DFT results

crystal & symmetry & functional & remark & result & observed \\
\hline
LiIn(CO₃)₂ & #148 & HSE06 & without LO-TO splitting & highest zone-center phonon 1465 cm⁻¹ & - \\
GaAsP₂O₈ & #5 & r2SCAN & - & density 3.88 g/cm³; energy above competing phases 36 meV/atom; cohesive energy 4.99 eV/atom & - \\
Sc2Os3Al & P63/mmc & r2SCAN & - & formation energy -0.49 eV per atom & - \\
CsNi₃HgSe₂ & #166 & r2SCAN & - & density 6.22 g/cm³; energy above competing phases 65 meV/atom; cohesive energy 3.32 eV/atom; states at Fermi level 0.35 per eV per atom & - \\
SmCrO3 & Pnma & HSE06 & 4f levels left out & calculated least direct gap 4.49 eV & - \\
germanium monohydride (GeH) & #186 & r2SCAN+D4 & - & volume 17.2 Å³ per atom & - \\
CaGa₂SiO₆ & #14 & r2SCAN, averaged at 300 K & - & mean hole mass 5.12 mₑ & - \\
CsCl-type CaTl & #221 & r2SCAN & - & formation energy -0.53 eV per atom & formation enthalpy = -39 kcal/mol (CsCl type, 298 K) \\